Simulation summary

O3-type sodium chromium disulfide; r²SCAN; total magnetic moment per atom: 0.8 μB/atom
RaAu2(SO4)4 (C2/m, No. 12); r²SCAN; average volume per atom: 17 Å³ per atom